Simulation summary

Compound & Space group & Case & Method & Remark & Result & measured \\
\hline
Na2YScSeS3 & Pm & - & GGA-PBEsol & - & static dielectric constant ε0 15 & - \\
OsP4 & C2221 & - & LDA+U & - & bulk modulus B0 180 GPa & - \\
CoSnCl5F & P1 & at p = 0.5 GPa & HSE & - & lowest q = 0 optical phonon frequency ν_opt (minus sign if imaginary) 82.35 cm-1 & - \\
Pb4CdSTe4 & R-3m & (0001) biaxial strain, ε = -0.8% & GW (G0W0@r2SCAN) & - & calculated smallest valence-to-conduction band gap at the same k-point 1.098 eV & - \\
ZrPd2Sn & P63/mmc & - & PET-OMAD-S (machine-learned potential) & - & volume 18 Å³ per atom & - \\
Sc2Zr2CoNiZn2 & I4mm & at 4 GPa & r²SCAN & - & lattice parameter a 4.502 angstrom; unit-cell edge length c 13.01 angstrom; density 6.557 g/cm3; average nearest-neighbor distance 2.720 angstrom; minimum first-shell distance around Ni 2.700 angstrom; longest Ni–neighbour distance in the first coordination sphere 2.747 angstrom & - \\
CsRbNa2Ti2O6 & Amm2 & +2.4% uniaxial strain along [100] & GGA-PBEsol & - & volume 15 Å³ per atom & - \\
ordered Ge0.5Si2.5C & Amm2 & at p = 3 GPa & r²SCAN & - & lattice parameter a 3.413 angstrom; unit-cell edge length b 6.924 angstrom; unit-cell edge length c 10.01 angstrom; density 3.329 g/cm3; average nearest-neighbor distance 2.058 angstrom; minimum first-shell distance around Si 1.974 angstrom & - \\
LiF & Fm-3m & +1.6% biaxial strain in the (110) plane & DD-r2SCANH & - & calculated smallest valence-to-conduction band gap at the same k-point 15.27 eV & unstrained LiF (Fm-3m): band gap = 13.6 eV (direct, at zone centre) \\
LaRu2SiAs & I4mm & - & GGA-PBEsol & - & C33 186.6 GPa; C44 85.38 GPa; Poisson's ratio νH in the Hill approximation 0.246; longitudinal wave velocity of the polycrystalline aggregate 5.529 km/s; polycrystalline transverse sound velocity 3.207 km/s; θD from the mean sound velocity 406.7 K & - \\
InGa4P2Bi3 & I-4m2 & - & r²SCAN & - & formation energy from the elements -0.1 eV atom⁻¹ & - \\
half-Heusler HfRhAs & F-43m & - & r²SCAN & - & CBM effective mass 0.22 m0 & - \\
Ga2NAs & P3m1 & (0001) biaxial strain, ε = +0.5% & GGA-PBEsol & - & mean density of states in a window of roughly ±0.2 eV centred on EF 0.138 states/eV per atom; orientationally averaged unscreened plasma frequency 2.565 eV; in-plane Drude plasma frequency 2.843 eV; intraband plasma energy for polarisation parallel to the c axis 1.892 eV; directionally averaged resistivity–mean free path product 43.22 10⁻¹⁶ Ω m²; basal-plane resistivity scaling figure of merit (ρ0λ) 34.78 10⁻¹⁶ Ω m² & - \\
MgLa2Y & P4mm & +0.8% biaxial strain in the (001) plane & GGA-PBEsol & - & volume 31 Å³ per atom & - \\
Rb2PtTe2 & Immm & - & GGA-PBEsol & - & volume 34 Å³ per atom & - \\
BeCu4S4Te & R3m & - & HSEsol & - & calculated energy band gap 0.0 eV & - \\
Ta2NbW5 & Pmm2 & - & r²SCAN & - & formation energy from the elements 0.1 eV atom⁻¹ & - \\
Cd2SnS3 & P-3m1 & - & PET-OMAD-S (machine-learned potential) & - & VRH shear modulus G 28.62 GPa; VRH-averaged elastic modulus E 75.59 GPa; C11 109.3 GPa; C12 50.99 GPa; C13 54.17 GPa; C33 95.35 GPa & - \\
orthorhombic ZnSiN2 & Pna21 & (001) biaxial strain, ε = +0.5% & HISS & - & calculated smallest valence-to-conduction band gap at the same k-point 6.057 eV & - \\
ordered In0.5Ga0.5N & P3m1 & - & GGA-PBEsol & - & volume 13 Å³ per atom & - \\
SbSeBr & P63mc & - & rev-vdW-DF2 & without LO-TO splitting & top zone-centre optical mode 213 cm-1 & - \\
ordered In0.25Al0.75Se & P63mc & at p = 3 GPa & r2SCAN+D3(BJ) & - & lowest q = 0 optical phonon frequency ν_opt (minus sign if imaginary) 18.28 cm-1 & - \\
Pb2Ge3C & Cm & - & GAM & - & mean density of states in a window of roughly ±0.2 eV centred on EF 0.193 states/eV per atom & - \\
SnGe4Se4Te & R3m & (0001) biaxial strain, ε = +1.5% & GGA-PBEsol & - & strain energy 3.157 meV/atom; mean biaxial stress (tension positive) 1.415 GPa & - \\